crystal	space group	functional	result
BiAu$_{2}$Mg$_{2}$	P4/mbm	r2SCAN	average Mg Bader charge 1.61 e; average Au Bader charge -1.52 e; average Bi Bader charge -0.18 e
CuGd$_{2}$RbSe$_{4}$	Cmcm	r2SCAN+rVV10	average gadolinium spin moment with its induced spin polarisation included 7 Bohr magnetons
Au$_{6}$Cs$_{4}$Se$_{5}$	P31m	r2SCAN+rVV10	E above hull 3 meV per atom; cohesive energy per atom 3.34 eV/atom; mass per unit volume 6.97 g/cm³; ΔE$_{f}$ with SOC -0.684 eV/atom
Cu$_{2}$Ba$_{3}$Rb$_{2}$Sb$_{2}$S$_{10}$	C2/m	r2SCAN+rVV10	C$_{11}$ 54.3 GPa; C$_{12}$ 24.8 GPa; C$_{13}$ 23.8 GPa; C$_{22}$ 56.4 GPa; C$_{23}$ 25.7 GPa; C$_{33}$ 64.3 GPa
La4GeAs2Te	P2/m	r2SCAN+rVV10	orbital-resolved DOS at E$_{F}$ for La 5d (eV⁻¹ per La atom) 0.14; orbital-resolved DOS at E$_{F}$ for La 4f (eV⁻¹ per La atom) 0.027; orbital-resolved DOS at E$_{F}$ for Ge 4s (eV⁻¹ per Ge atom) 0.001; orbital-resolved DOS at E$_{F}$ for Ge 4p (eV⁻¹ per Ge atom) 0.34; orbital-resolved DOS at E$_{F}$ for As 4s (eV⁻¹ per As atom) 0.001; orbital-resolved DOS at E$_{F}$ for As 4p (eV⁻¹ per As atom) 0.073
NbSnTiO$_{6}$	P-31c	r2SCAN+U	occupation n_4d per Nb atom 2.6; occupied Nb 4d band center relative to the Fermi level -6.44 eV; occupation n_2p per O atom 4.9; occupied O 2p band center relative to the Fermi level -5.53 eV
La4Y3MgTe8	R-3m	r2SCAN+rVV10	average Bader volume of La 25.3 Å³; average Bader volume of Y 17.1 Å³; average Bader volume of Mg 6.9 Å³; average Bader volume of Te 42.0 Å³
SnPd$_{2}$Ba	Pmmn	r2SCAN	DOS at the Fermi level 0.63 per eV per atom